Task: estimate the DFT (LDA) result for Ba (Im3̄m, No. 229).
Answer: DOS near EF (about ±0.2 eV) 1.260 states/eV per atom and mean carrier speed at the Fermi energy 4.024 10⁵ m/s

Task: estimate the hybrid DFT (HSE06) result for Ni₂Ti (Cmcm, No. 63) (remark: doubtful: the average over energy may be far from the value at the Fermi level itself, and can even change the other way).
Answer: DOS near EF (about ±0.2 eV) 0.509 states/eV per atom

Q: What does hybrid DFT (HSE06) give for AgRhSr₂ (P4/mmm, No. 123) (remark: doubtful)?
A: The DOS near EF (about ±0.2 eV) is 0.195 states/eV per atom.

Q: What does DFT (r2SCAN) give for NiIn2 (Fm-3m)?
A: The DOS near EF (about ±0.2 eV) is 0.434 states/eV per atom, the mean carrier speed at the Fermi energy is 9.977 10⁵ m/s, the orientationally averaged unscreened plasma frequency is 7.767 eV and the direction-averaged resistivity scaling figure of merit (ρ0λ) is 8.406 10⁻¹⁶ Ω m².

Q: What does DFT (r2SCAN) give for PtErP (F4̄3m, No. 216) (remark: doubtful: the run may have ended in a false, metastable or unconverged electronic or spin state)?
A: The DOS near EF (about ±0.2 eV) is 2.556 states/eV per atom, the mean carrier speed at the Fermi energy is 0.465 10⁵ m/s, the spin polarization around the Fermi energy is -96.07 % and the maximum atom-resolved spin moment is 2.861 μB.

Task: estimate the OFR2 result for Hf2VNbN4 (P3m1) (on the lattice of Hf2TaNbN4).
Answer: DOS near EF (about ±0.2 eV) 0.384 states/eV per atom

Task: estimate the TPSS result for In₄N₃As (Pmm2, No. 25).
Answer: DOS near EF (about ±0.2 eV) 0.098 states/eV per atom

Task: estimate the DFT-PBEsol result for Ca₂N₂F (C2/c, No. 15) ((001) plane strained biaxially by +2%, remaining dimensions unchanged).
Answer: DOS near EF (about ±0.2 eV) 0.287 states/eV per atom, ΔE vs. the undeformed cell 5.447 meV atom⁻¹ and direction-averaged in-plane stress σip (positive for tension) 2.873 GPa